Calculated properties

At the WC level, In$_2$AgNaSe$_4$ (#42) shows a theoretical electronic band gap of 0.39 eV. At the HISS level, Eu$_2$H$_3$Cl (#164) shows a volume per atom of 16.3 Å^3/atom. According to MACE-MPA-0 (machine-learned potential), Ga$_2$In$_5$SbN$_8$ (#156) has a G$_{Hill}$ of 19.74 GPa, an isotropic Young's modulus in the Voigt–Reuss–Hill (VRH) scheme of 56.02 GPa, a stiffness matrix element C11 of 178.5 GPa, a stiffness matrix element C12 of 83.71 GPa, a stiffness matrix element C13 of 77.13 GPa and a stiffness matrix element C33 of 206.6 GPa. At the r²SCAN+D3(BJ) level, NaC$_9$H$_7$O$_7$ (#2) (remark: doubtful) shows a directional harmonic mean hole mass ⟨1/m$_h$*⟩⁻¹ of 2.442 m0. At the rev-vdW-DF2 level, La3Cu2Zn4 (C2/m) shows a DOS within ~0.2 eV of E$_F$ of 0.891 states/eV per atom. At the RPA@r²SCAN level, CuMoNb$_2$ (#123) shows a formation energy of 0.02 eV atom⁻¹. At the mTASK level, HgCrTe$_4$ (#10) shows a DOS within ~0.4 eV of E$_F$ of 0.351 states/eV per atom and a maximum spin magnetic moment on a single atom of 3.498 Bohr magnetons. According to BEEF-vdW, Pd$_3$Ge (#59) has an optical reflectivity at a wavelength of 589 nm of 58.11 %, a refractive index at 589 nm of 2.438, a 589 nm extinction coefficient of 3.385, a refractive index at 193 nm of 1.461 and a 193 nm extinction coefficient of 1.815.